Calculated properties

Compound; Space group; System; Theory; Site-projected magnetic moment of the outermost U atoms [Bohr magnetons]
In8RhU2 (113) surface; No. 123; terminated by 2 In over UIn; r2SCAN; 2.77